Computed values

BLYP run on cubic palladium platinum silicide (PdPtSi) (F-43m) finished: mean atomic volume = 16.7 Å3/atom
DFT-r2SCAN run on CaFe2Si2 (I4/mmm) finished: mean atomic volume = 15.6 Å3/atom
MACE-MPA-0 (machine-learned potential) run on monoclinic strontium lead telluride (SrPb5Te6) (C2/m) finished: mean atomic volume = 36.0 Å3/atom
DFT-r2SCAN run on Ti4Fe (I4/m), at 3 GPa finished: mean atomic volume = 15.0 Å3/atom
DFT-HSE06 run on orthorhombic LiGaSSe (I212121) finished: mean atomic volume = 21.6 Å3/atom
BEEF-vdW run on VBr2 (P-3m1) finished: mean atomic volume = 28.1 Å3/atom
DFT-PBEsol run on tetragonal Ta-W compound Ta5W3 (P4/mmm) finished: mean atomic volume = 16.8 Å3/atom
AM05 run on monoclinic ordered Mg0.5Zn0.25Cd0.25Te (Pm), -1.2% biaxial strain in the (001) plane finished: mean atomic volume = 32.9 Å3/atom